Calculated properties

Q: What does DFT-r2SCAN give for V₆C₅ (space group P3₁12, trigonal)?
A: The calculated band gap is 0.00 eV.
Experimentally, V6C5 (phase not stated) has a band gap of 0 eV (metallic, no gap).

Q: What does r2SCAN+rVV10 give for cubic SrS(100) deposited on K2NiF4-type Ba₂ZrS₄(001)?
A: The work of separation is 0.490 J/m², the shortest distance across is 2.96 Å and the interface dipole is 0.0215 eV.

Task: estimate the r2SCAN+rVV10 result for W₀.₅Mo₀.₅S₂/MoSeS bilayer.
Answer: binding energy 17.6 meV/Å², spacing 3.41 Å and interface dipole -0.0231 eV

Q: What does r2SCAN+rVV10 give for Fm-3m Rh(100) on P-3m1 Ho2O2Se(01-11)?
A: The shortest distance across is 2.18 Å and the interface dipole is 1.42 eV.